First-principles data

CaVF6 (space group P-1)
functional: r2SCAN+U
energy above hull: 0.0 meV/atom
density: 2.83 g/cm³

K4Pa3Si4O17 (space group C2/m)
functional: r²SCAN
mean Bader basin volume (K): 22.5 Å³
mean Bader basin volume (Pa): 16.5 Å³
mean Bader basin volume (Si): 2.8 Å³
mean Bader basin volume (O): 18.5 Å³

Ca3Ag5Ga6 (space group Immm)
functional: r²SCAN
resistivity times mean free path along worst axis: 27.8 ×10⁻¹⁶ Ω m²

CrPaRuO6 (space group P-31c)
functional: r2SCAN+U
net magnetic moment: 0.11 μB/atom

Y2CuAgGa2 (space group P3m1)
functional: r²SCAN
interband ε2 (0.5 eV): 52
interband ε2 (0.75 eV): 60
interband ε2 (1 eV): 35
interband ε2 (1.25 eV): 21
interband ε2 (1.5 eV): 17
interband ε2 (2 eV): 14

Zr6MoTe2 (space group P-62m)
functional: r²SCAN
bulk modulus: 113 GPa

Tl3Se2S (space group Immm)
functional: r2SCAN+rVV10
reflectance (450 nm): 54 %
reflectance (550 nm): 51 %
reflectance (633 nm): 43 %
reflectance (650 nm): 40 %

La12Pd5Sn (space group Immm)
functional: r²SCAN
states at Fermi level with spin-orbit coupling: 0.94 per eV per atom